Calculated properties

PBEsol+D3 predicts that monoclinic Sr₄Zn₂SbAsBi₂ in Cm (remark: doubtful: it includes the strain energy of another functional's geometry) has a mixing energy relative to Sr₂ZnAsBi and Sr₂ZnSbBi in the Cmc21 structure of 12.83 meV per atom.